DFT results

* W3SeF16 in P1, no. 1: DD-RSH-CAM with spin-orbit coupling computed bandgap 4.04 eV
* LaInO3 in R3c, no. 161: DFT-r2SCAN computed bandgap 3.55 eV